We ran r2SCAN, of the electrons alone, at long wavelengths on SrSiF6 in R-3 and found that its refractive index n is 1.393 and its double refraction is 0.004.
We ran r2SCAN meta-GGA on InIrCaH6 in F-43m and found that its total magnetic moment per atom is 0.0 Bohr magnetons per atom.
When YCaPo2 in R-3m is calculated with DFT (PBEsol), the formation enthalpy is -1.2 eV per atom.
We ran r2SCAN+rVV10 on MgCl2O4 in Ccce and found that its ρ_calc is 2.96 g/cm^3, its ΔE vs. competing phases is 267 meV per atom and its cohesion energy is 2.99 eV per atom.
We ran DFT (PBEsol) on Ru3Lu3GeAs2 in P-62m and found that its ρ(300 K) is 14 micro-ohm cm.
When Cu3InS4 in P-4m2 is calculated with DFT (PBEsol), the ρ_calc is 4.80 g/cm^3 and the DOS at the Fermi level is 0.46 per eV per atom.
When BaScO3H in Pmc21 is calculated with r2SCAN meta-GGA, the formation enthalpy is -2.8 eV per atom.
When InCs3F6 in Fm-3m is calculated with r2SCAN meta-GGA, the ρ_calc is 4.53 g/cm^3 and the cohesion energy is 3.93 eV per atom.
When Au3TaTe4 in P-43m (temperature: 300, mass of: Au, mass: 107.9) is calculated with Boltzmann equation in r2SCAN, with Au's mass set to 107.9, the wave-like tunneling fraction of the lattice thermal conductivity at 300 K from the Boltzmann transport equation in r2SCAN with the mass of one element altered is 3 %, the four-phonon contribution to the total scattering rate of heat-carrying phonons at 300 K with one element's mass modified (BTE, r2SCAN) is 17 % and the Λ50 at 300 K (phonon BTE, r2SCAN, mass of one element changed) is 72.1 nm.
When ordered Mg0.5Zn0.5ThN2 in Pmc21 is calculated with DFT-LDA, the computed band gap is 0.6 eV.
When NaSbTe2 in R-3m is calculated with DFT (PBEsol), the total magnetic moment per atom is 0.0 Bohr magnetons per atom.
When NbO2(CNO) in C2 is calculated with r2SCAN+rVV10, the min. optical phonon freq. is -22 1/cm and the highest Γ-point phonon frequency including LO–TO splitting is 2294 1/cm.
When Pt2Ba2I in P63/mmc is calculated with DFT-LDA, the volume is 31 Å³/atom.
Measurements on HgIn2Te4 (defect chalcopyrite, I-4) find a density of 6.3 g/cm³ (structure assignment marked uncertain). We ran r2SCAN+rVV10 on HgIn2Te4 in I-42m and found that its ρ_calc is 6.38 g/cm^3, its ΔE vs. competing phases is -23 meV per atom and its cohesion energy is 2.67 eV per atom.
When SrAlO(BO3) in Pccn (temperature: 300) is calculated with r2SCAN meta-GGA, the lattice thermal conductivity along the most conductive direction at 300 K (BTE, r2SCAN) is 3.49 W/m·K, the mean κ_lat at 300 K with no phonon–isotope scattering (r2SCAN phonon BTE) is 2.53 W/m·K, the Γ_4ph/Γ_total of heat-carrying phonons at 300 K (r2SCAN, BTE) is 17 % and the phonon mean free path at 50% cumulative lattice thermal conductivity at 300 K (BTE, r2SCAN) is 16.3 nm.
We ran HSE06 hybrid DFT on PbFCl-type CaHBr and found that its computed min. direct gap is 5.37 eV.
When AlZr3C2 MAX phase is calculated with r2SCAN, for the best-conducting or the mean polarisation (remark: above a zero of ε1 at 1.44 eV that is too damped to count), the first plasmon energy Ep (best-conducting or mean polarisation) is 16.61 eV.
When ZnPdRh2Li2 in P4/mmm is calculated with r2SCAN meta-GGA, the ρ_calc is 8.42 g/cm^3, the cohesion energy is 3.50 eV per atom and the DOS at the Fermi level is 0.744 per eV per atom.
When MnLiS2 in P21/c is calculated with r2SCAN meta-GGA, the site magnetic moment (max.) is 3.68 Bohr magnetons, the saturation magnetic polarisation Js is 0.00 T and the energy by which FM order is favored over the best competing order is -3 meV per magnetic atom.
We ran r2SCAN meta-GGA on TiLaGe in P4/nmm and found that its computed band gap is 0.0 eV.
When InCuPt2 in P4/mmm is calculated with r2SCAN meta-GGA, the volume is 15 Å³/atom.
We ran r2SCAN meta-GGA on InAsO4 in I-4 and found that its volume is 19 Å³/atom.
We ran DFT (PBEsol) on ZnCuLa6 in P4/mmm and found that its ρ_calc is 6.94 g/cm^3 and its DOS at the Fermi level is 1.40 per eV per atom.
We ran r2SCAN+rVV10 on ZrOSe in P213 and found that its volume is 16 Å³/atom.